TiRhCoSn (R3m, no. 160) by DFT-r2SCAN => calculated band gap 0.3 eV
Zr3S2Se4 (P3m1, no. 156) by HSE06+D3(BJ) => calculated band gap 1.0 eV
LiAgCrO4 (I-4, no. 82), +3.6% uniaxial strain parallel to [001] by GW (G0W0 from HSE06) => calculated band gap 4.7 eV
NbAl2 (P6_422, no. 181) by DFT-r2SCAN => calculated band gap 0.0 eV